Calculated properties

- amorphous InGaZnO4 (cooled at 270 K/ps), Zn atom (with a share of the trapped electrons; neighbours O at 1.98, 2.05 and 2.23 Å; nearest metal In at 2.66 Å; 1.99 Å from the defect) at an O vacancy holding one H (charge -1; as H on metal; the missing O was bonded to 2 In, 1 Ga and 1 Zn; nearest metals In at 1.9 Å, Ga at 1.9 Å, Zn at 2.0 Å, In at 2.7 Å and Ga at 3.6 Å): r2SCAN (remark: a learned potential made the glass; it may ionize in a larger cell; metals trap two of the electrons, and in HSE06 such forms are almost never as stable as charge +1) change in s-orbital occupation in the atomic sphere relative to the same atom in the defect-free structure 0.08
- non-crystalline In–Ga–Zn oxide with [In]:[Ga]:[Zn] = 3:1:1, Zn atom (with a share of the trapped electrons; neighbours O at 1.89, 1.98 and 2.27 Å; nearest metal Ga at 2.33 Å; 1.76 Å from the defect) at an O vacancy holding one H (charge -1; as H on metal; the missing O was bonded to 2 In and 1 Zn; nearest metals Ga at 1.1 Å, Zn at 1.8 Å, Zn at 2.0 Å, In at 3.3 Å and Zn at 3.4 Å): r2SCAN (remark: a learned potential made the glass; it may ionize in a larger cell; metals trap two of the electrons, and in HSE06 such forms are almost never as stable as charge +1) change in s-orbital occupation in the atomic sphere relative to the same atom in the defect-free structure 0.14
- glassy Ga$_{2}$O$_{3}$, Ga atom (with a share of the trapped electrons; neighbours O at 1.97, 1.99, 1.99, 2.11 and 2.24 Å; nearest metal Ga at 2.67 Å; 1.61 Å from the defect) at an O vacancy (charge 0; the missing O was bonded to 3 Ga; nearest metals Ga at 1.5 Å, Ga at 1.6 Å, Ga at 2.2 Å, Ga at 3.4 Å and Ga at 3.5 Å): r2SCAN (remark: a learned potential made the glass) change in s-orbital occupation in the atomic sphere relative to the same atom in the defect-free structure 0.05
- amorphous ternary oxide containing indium and zinc in a mole ratio of 1 to 2, In atom (with a share of the trapped electrons; neighbours O at 2.15, 2.16, 2.16, 2.33 and 2.37 Å; nearest metal Zn at 2.76 Å; 2.1 Å from the defect) at an O vacancy (charge 0; the missing O was bonded to 2 In and 2 Zn; nearest metals Zn at 1.7 Å, In at 1.8 Å, In at 2.1 Å, Zn at 2.9 Å and Zn at 3.5 Å): r2SCAN (remark: a learned potential made the glass; it may ionize in a larger cell) change in s-orbital occupation in the atomic sphere relative to the same atom in the defect-free structure 0.06
- non-crystalline In–Ga–Zn oxide with [In]:[Ga]:[Zn] = 3:1:2, In atom (with a share of the trapped electrons; neighbours O at 2.11, 2.17 and 2.30 Å; nearest metal In at 2.82 Å; 3.38 Å from the defect) at interstitial H (charge -1; as a hydroxyl; nearest metals Zn at 2.2 Å, In at 2.5 Å, In at 2.7 Å, Ga at 3.3 Å and Ga at 3.3 Å): r2SCAN (remark: a learned potential made the glass; the structure isn't a minimum in HSE06; it may ionize in a larger cell; metals trap two of the electrons, and in HSE06 such forms are almost never as stable as charge +1; includes a lasting rearrangement of the glass) change in s-orbital occupation in the atomic sphere relative to the same atom in the defect-free structure 0.20
- amorphous In-Ga-Zn oxide (In:Ga:Zn = 1:3:2), In atom (with a share of the trapped electrons; neighbours O at 2.27, 2.31, 2.38 and 2.49 Å; nearest metal Ga at 2.88 Å; 3.28 Å from the defect) at an O vacancy holding one H (charge -1; as H on metal; the missing O was bonded to 3 Ga and 1 Zn; nearest metals Ga at 2.0 Å, Ga at 2.2 Å, Ga at 2.4 Å, Zn at 2.4 Å and Ga at 3.0 Å): r2SCAN (remark: a learned potential made the glass; it may ionize in a larger cell; metals trap two of the electrons, and in HSE06 such forms are almost never as stable as charge +1; includes a lasting rearrangement of the glass) change in s-orbital occupation in the atomic sphere relative to the same atom in the defect-free structure 0.28
- amorphous ternary oxide containing gallium and zinc in a mole ratio of 1 to 5, Zn atom (with a share of the trapped electrons; neighbours O at 1.95 and 2.11 Å; H at 2.01 Å; nearest metal Ga at 2.39 Å; 1.44 Å from the defect) at an O vacancy holding one H (charge -1; as H on metal; the missing O was bonded to 1 Ga and 3 Zn; nearest metals Zn at 1.4 Å, Zn at 1.9 Å, Zn at 2.0 Å, Ga at 2.3 Å and Zn at 3.3 Å): r2SCAN (remark: a learned potential made the glass; it may ionize in a larger cell; metals trap two of the electrons, and in HSE06 such forms are almost never as stable as charge +1) change in s-orbital occupation in the atomic sphere relative to the same atom in the defect-free structure 0.14
- amorphous In-Ga-Zn oxide (In:Ga:Zn = 2:1:2), Ga atom (with a share of the trapped electrons; neighbours O at 1.87, 1.92 and 2.12 Å; nearest metal In at 2.72 Å; 1.56 Å from the defect) at an O vacancy holding one H (charge -1; as H on metal; the missing O was bonded to 3 In and 1 Ga; nearest metals Ga at 1.6 Å, In at 2.2 Å, In at 2.4 Å, In at 2.5 Å and Ga at 3.4 Å): r2SCAN (remark: a learned potential made the glass; it may ionize in a larger cell; metals trap two of the electrons, and in HSE06 such forms are almost never as stable as charge +1; includes a lasting rearrangement of the glass) change in s-orbital occupation in the atomic sphere relative to the same atom in the defect-free structure 0.23